| formula | symmetry | theory | volume [Å³/atom] |
|---|---|---|---|
| orthorhombic CsYCdTe3 | Cmcm, No. 63 | PBE | 39 |